Calculated properties

- La2Ni2Ga(100) surface in P4/mbm, 3.6-Å-thick slab: HSE06 hybrid DFT computed electronic band gap 0.00 eV
- SnPb4Se5S in C2/m: HSE06 hybrid DFT computed electronic band gap 0.00 eV
- Pd2Te in I4/mmm: DFT (PBEsol) computed electronic band gap 0.00 eV
- MgLaNi2P2 in P-3m1: HSE06 hybrid DFT computed electronic band gap 0.00 eV
- Sc4Ge2O in I4/mmm: HSE06 hybrid DFT computed electronic band gap 0.00 eV
- NbCu2(11-20) surface in P6/mmm, 10.6-Å-thick slab: N12 computed electronic band gap 0.00 eV
- K2LiAgSe2 in P-4m2: SCAN0 computed electronic band gap 3.07 eV
- TiNbMoAl in P4mm, (110) surface, 9.2 Å film: r2SCAN+D3(BJ)-ATM+SOC computed electronic band gap 0.00 eV
- CaCo4Sn6, (001)-oriented slab, film thickness ~9 Å, plane indexed on the ordered lattice, Ge replacing the outermost Sn atoms: HSE06 hybrid DFT computed electronic band gap 0.00 eV
- TiPtAu7 in Imm2: r2SCAN+SOC computed electronic band gap 0.00 eV
- PtSn2(001) surface in P21/c, 12.0-Å-thick slab: r2SCAN meta-GGA computed electronic band gap 0.00 eV
- Po2Bi2S in R-3m: HSE06+D3 computed electronic band gap 0.23 eV
- Pt (platinum), (111)-oriented slab, approximately 9 Å thick, with Co on the outermost Pt sites: HISS computed electronic band gap 0.00 eV
- MgSc2Ge2(100) surface in P4/mbm, 13.9-Å-thick slab: HSE06 hybrid DFT computed electronic band gap 0.00 eV
- GeTe2 (germanium ditelluride) in I-42d: SCAN+rVV10 computed electronic band gap 0.00 eV; vs lab value: GeTe2 (phase not stated): optical gap = 0.84 eV (film, annealed at 80 °C, partly crystallised, Tauc plot)
- InAl2NAs2 in Cm, (010) surface, 7.5 Å film: DFT (PBEsol) computed electronic band gap 1.14 eV
- Mn2Ga2Si, (0001)-oriented slab, approximately 10 Å thick, indexed in the unit cell of the ordered structure: PBEsol+DMFT computed electronic band gap 0.00 eV
- Cd4HgS2Se3(11-20) surface in R3m, 6.4-Å-thick slab: HSE06 hybrid DFT computed electronic band gap 2.22 eV
- Ba2Cu4Zn5(001) surface in C2/m, 12.4-Å-thick slab: GAM computed electronic band gap 0.00 eV
- Ti2WNi(110) surface in P4/mmm, 8.8-Å-thick slab: r2SCAN+rVV10 computed electronic band gap 0.00 eV
- Cu2HfS2Se in C2/m: r2SCAN+rVV10 computed electronic band gap 1.03 eV
- Sc6RuTe2 in P-62m: DFT (PBEsol) computed electronic band gap 0.00 eV
- La6InPbGe in P-6: HSE06 hybrid DFT computed electronic band gap 0.00 eV
- TaNb3Mo(100) surface in P-1, 10.3-Å-thick slab: HSE06 hybrid DFT computed electronic band gap 0.00 eV